DFT results

crystal  symmetry  case  theory  remark  result
beta-gallium sesquioxide  C2/m  N on the O site adjacent to a vacant Ga site, on the Ga site with 4 O neighbours at a mean 1.84 Å and the O site with 3 Ga neighbours at a mean 1.87 Å, net spin 1 μB at charge -1 and 0 μB at charge -2, in a metastable form at charge -1  DFT-HSE06  one charge is never the lowest (negative U)  mass-weighted displacement ΔQ between charge states -1 and -2 3.58 amu^½ Å; maximum displacement of any atom between the q = -1 and q = -2 geometries 0.27 Å
interstitial O near the a-ZrO2/a-SiO2 interface  -  0.4 Å into the amorphous ZrO2 from interface 1, bonded to 1 O + 1 Zr at charge +2, bonded to 1 Si + 1 Zr at charge -2  DFT-HSE06  one site in one model; includes a wider rearrangement of the stack; not converged with the cell's size; this method missed its lab check; includes rebonding  mass-weighted displacement ΔQ between charge states 0 and -2 17.0 amu^½ Å